First-principles data

## LaY [P-6m2]
DFT-PBEsol results
remark: without LO-TO splitting
highest Γ-point phonon frequency: 97 cm-1

## Cd9InSb2 [P-3m1]
MACE-MPA-0 (machine-learned potential) results
GH: 4.66 GPa
modulus of elasticity (Hill average): 13.34 GPa
C11: 31.64 GPa
C12: 28.66 GPa
C13: 40.11 GPa
C33: 68.51 GPa

## LaInSiSn [Pmmm]
DFT-r2SCAN results
calculated band gap: 0.0 eV

## Zn3Mg3S2Se2Te2 [P1]
rMS-RPBEl results
remark: doubtful
hole effective mass (harmonic mean over directions): 0.666 m_0

## CdZnMg4S6 [C2/m]
DFT-HSE06 results
calculated smallest direct gap: 2.682 eV
hole effective mass (harmonic mean over directions): 0.786 m_0
GH: 46.69 GPa
modulus of elasticity (Hill average): 117.7 GPa
ν_VRH: 0.261
aggregate compressional wave velocity VP: 6.306 km/s

## Zn2HgCdSe4 [Cm], under uniaxial strain of -2% in the [100] direction
MS2 results
calculated band gap: 0.6 eV

## Hg2Be2STe3 [Pmm2], -2% (001) biaxial strain
DFT-HSE06 results
calculated band gap: 0.9 eV

## Ta2PbO6 [P4/mmm], under uniaxial strain of +2.25% in the [001] direction
DFT-r2SCAN results
strain energy per atom: 6.336 meV atom⁻¹
uniaxial stress (tension positive): 6.179 GPa

## LuK3Br6 [C2/m]
TM results
calculated smallest direct gap: 4.459 eV

## Ca4N2HCl [R-3m]
r²SCAN+D3(BJ)-ATM results
E_f: -1.4 eV/atom

## LuSc2InN [P4/mmm]
DFT-HSE06 results
calculated band gap: 0.0 eV

## Ga3InP2Sb2 [Pm]
DFT-HSE06 results
remark: without LO-TO splitting
highest Γ-point phonon frequency: 338 cm-1

## ordered Mg0.5Zn0.5O [Cmmm]
WC results
volume per atom: 13 Å³/atom

## Pb5S2Se2Te [R3m]
HISS results
calculated band gap: 0.9 eV

## V3Li2NaO6 [Cm], at the lattice parameters of NaLi2Nb3O6
DFT-HSE06 results
calculated smallest direct gap: 0.691 eV

## Y3MgC [Pm-3m]
DFT-PBEsol results
E_f: -0.2 eV/atom